DFT results

LAK on r²SCAN geometries predicts that InAlP2 (P-4m2) with Sn on 6.25% of the In sites (6.8×10²⁰ cm⁻³) (ordered alloy, periodic array of neutral dopants, at the undoped r2SCAN lattice, no spin-orbit coupling) (remark: not checked against measurements; its carriers are neither clearly free nor bound) has a Sn-projected weight of the conduction-band edge of 6.3 % and an energy of the minority-spin conduction band edge relative to the majority-spin edge of 0.028 eV.
ωB97M-V/SMD//B3LYP-D4 gives wet-etch cleavage of the Ge–O bond of Ge(GeH₃)₂(OH)–OGeH₃ (Ge native-oxide cluster model) by HF₂⁻(aq) (3 further explicit waters, etchant at 1 mol/L, associative path) (remark: this method missed its lab check; no saddle was found, so a constrained structure stands in for it) an electronic energy ΔE of the second TS (rupture of the Ge–O bond) measured from the separated reactants of -32.1 kJ/mol.
HSE06+D3(BJ)//r²SCAN+rVV10 gives In_6 on Si(111):CH₃, one CH₃ per outermost Si atom (lowest form found, unreacted with the surface) (remark: the same calculation in r2SCAN+rVV10 missed its lab check) an average adatom–adatom binding energy per atom of the cluster, isolated-adatom reference (positive = attractive) of 1.27 eV, a cluster binding energy per atom with respect to atoms in vacuum (> 0 if bound) of 1.65 eV and a dissociation energy into adsorbed 4-atom and 2-atom clusters of 2.17 eV.
HSE gives O-deficient site (V_O) with added H close to the a-La₂O₃/a-SiO₂ interface (3.1 Å into the amorphous La2O3 from interface 1) (remark: one site in one model; shallow levels aren't counted; the passivant doesn't stay bonded at the defect; includes a wider rearrangement of the stack) a stable defect charge at EF − EV = 0, with EV that of a-La₂O₃ of 3 e and a stable charge q with the Fermi energy at the amorphous La₂O₃ conduction-band edge of -1 e.